compound & case & theory & result \\
\hline
TS3 (Si–N bond cleavage, Si nitride model cluster Si(NH2)2F-NHSiH3, aqueous OH⁻ etchant) & 2 further explicit waters, etchant at 1 mol/L, associative path; at this point: Si-N breaks and H transfer & B3LYP-D4/C-PCM & r(Si–N_leaving) 2.370 Å; magnitude of the imaginary wavenumber 156 cm-1 \\
intermediate in the aqueous cleavage of the Si-N bond of Si(NHSiH3)(NH2)2-NH2 (a cluster model of silicon nitride) by HF & 3 further explicit waters, etchant at 1 mol/L, associative path; at this point: adduct & B3LYP-D4/C-PCM & r(Si–N_leaving) 2.004 Å; length of the new Si-F bond 1.727 Å; ∠(new ligand–central atom–leaving group) 179 degrees \\
third intermediate in the aqueous cleavage of the Si-N bond of Si(NH2)2F-NHSiH3 (a cluster model of silicon nitride) by H3PO4 & 2 further explicit waters, etchant at 1 mol/L, associative path; at this point: adduct & B3LYP-D4/C-PCM & r(Si–N_leaving) 1.764 Å \\
the third transition state in the aqueous cleavage of the Si-N bond of Si(NHSiH3)2(NH2)-NHSiH3 (a cluster model of silicon nitride) by OH⁻ & 3 further explicit waters, etchant at 1 mol/L, associative path; at this point: Si-N breaks & B3LYP-D4/C-PCM & r(Si–N_leaving) 2.414 Å; magnitude of the imaginary wavenumber 97 cm-1 \\
the product complex of the gas-phase reaction Si(CH3)2(N(CH3)2)2 + cyclo[NHSiH2NHSiH2] → Si(CH3)2(N(CH3)2)(cyclo[NSiH2NHSiH2]) + HN(CH3)2 & singlet; second reactant: a molecular model of a silazane ring of two Si; surface modeled: silicon nitride & ωB97X-D3(BJ) & r(Si–N) of the scissile bond 3.29 Å; Si–N Mayer BO (bond cleaved in the reaction) 0.00; r(H–N) of the scissile bond 2.63 Å; H–N Mayer BO (bond cleaved in the reaction) 0.00; Si-N bond distance (bond that forms during the reaction) 1.71 Å; Mayer bond order of the Si–N bond formed in the reaction 1.14 \\
first transition state for Si-N bond cleavage in the silicon nitride cluster model Si(NHSiH3)2(NH2)-NH2 by HF in water & 3 further explicit waters, etchant at 1 mol/L, associative path; at this point: Si-F forms & B3LYP-D4/C-PCM & r(Si–N_leaving) 1.714 Å; magnitude of the imaginary wavenumber 93 cm-1; Si-F distance (forming bond) 2.439 Å; attack angle relative to the bond to the leaving group 78 degrees \\
sixth transition state in the aqueous cleavage of the Si-N bond of Si(NH2)2F-NHSiH3 (a cluster model of silicon nitride) by water & 6 further explicit waters, in pure water, associative path; at this point: Si-N breaks & B3LYP-D4/C-PCM & r(Si–N_leaving) 2.841 Å; magnitude of the imaginary wavenumber 60 cm-1 \\
second intermediate in the aqueous cleavage of the Si-N bond of SiF3-NHSiH3 (a cluster model of silicon nitride) by OH⁻ with N(CH3)4⁺ & 3 further explicit waters, etchant at 1 mol/L, its parts already together, associative path; at this point: adduct & B3LYP-D4/C-PCM & r(Si–N_leaving) 1.982 Å; length of the new Si-O bond 1.616 Å; ∠(new ligand–central atom–leaving group) 94 degrees \\
gaseous Si(NH2)(OMe) & name: amido(methoxo)silicon & ωB97X-D3(BJ) & silicon–nitrogen distance 1.707 Å; silicon–oxygen distance 1.661 Å; N–Si–O angle 97 degrees \\
the first transition state in the aqueous cleavage of the Si-N bond of Si(CH3)2(NH2)-NHSiH3 (a cluster model of SiCN) by acid hydrolysis with H3O⁺ & 3 further explicit waters, etchant at 1 mol/L, associative path; at this point: Si-O forms and 2 H transfers & B3LYP-D4/C-PCM & r(Si–N_leaving) 1.749 Å; magnitude of the imaginary wavenumber 364 cm-1; Si-O distance (forming bond) 1.816 Å; attack angle relative to the bond to the leaving group 94 degrees \\
the transition state of the gas-phase reaction HN(CH3)2 + Si(OH)(OSiH3)3 → H2O + Si(OSiH3)3(N(CH3)2) & singlet path, step 2 of 2; second reactant: a molecular model of a lone silanol; surface modeled: silica & ωB97X-D3(BJ) & Si-N bond distance (bond that forms during the reaction) 1.81 Å; Mayer bond order of the Si–N bond formed in the reaction 0.89 \\
exchange reaction SiH2Cl2(g) + SiH3N(CH3)2(g) → SiHCl2N(CH3)2(g) + SiH4(g) & - & ωB97X-D3(BJ) & length of the newly formed Si–N bond in the first product 1.69 Å; Mayer's bond order for the new silicon-nitrogen bond in the first-listed product 1.24; partial atomic charge (Hirshfeld) on Si in product 1 0.37 e; length of the newly formed Si–H bond in the second product 1.48 Å; Mayer bond order (MBO) of the newly formed Si–H bond in the second product 0.96; partial atomic charge of silicon in the second product (Hirshfeld method) 0.29 e \\
first intermediate in the aqueous cleavage of the Si-N bond of Si(NH2)3-NHSi(NH2)3 (a cluster model of silicon nitride) by HF with H3O⁺ & 3 further explicit waters, etchant at 1 mol/L, its parts already together, associative path; at this point: adduct & B3LYP-D4/C-PCM & r(Si–N_leaving) 1.749 Å; length of the new Si-F bond 1.732 Å; ∠(new ligand–central atom–leaving group) 91 degrees \\
third transition state in the aqueous cleavage of the Si-N bond of SiF3-N(SiH3)2 (a cluster model of silicon nitride) by NH2OH (by its O) & 3 further explicit waters, etchant at 1 mol/L, associative path; at this point: Si-O forms & B3LYP-D4/C-PCM & r(Si–N_leaving) 1.969 Å; magnitude of the imaginary wavenumber 70 cm-1; Si-O distance (forming bond) 2.672 Å; attack angle relative to the bond to the leaving group 86 degrees \\
first transition state in the aqueous cleavage of the Si-N bond of SiF3-NHSiH3 (a cluster model of silicon nitride) by acid hydrolysis with H3O⁺ & 3 further explicit waters, etchant at 1 mol/L, associative path; at this point: Si-O forms & B3LYP-D4/C-PCM & r(Si–N_leaving) 1.683 Å; magnitude of the imaginary wavenumber 128 cm-1; Si-O distance (forming bond) 2.300 Å; attack angle relative to the bond to the leaving group 83 degrees \\
third intermediate in the aqueous cleavage of the Si-N bond of Si(NH2)3-NH2 (a cluster model of silicon nitride) by water (helped by H2SO4) & 3 further explicit waters, etchant at 1 mol/L, its parts already together, associative path; at this point: adduct & B3LYP-D4/C-PCM & r(Si–N_leaving) 1.940 Å; length of the new Si-O bond 1.645 Å; ∠(new ligand–central atom–leaving group) 93 degrees \\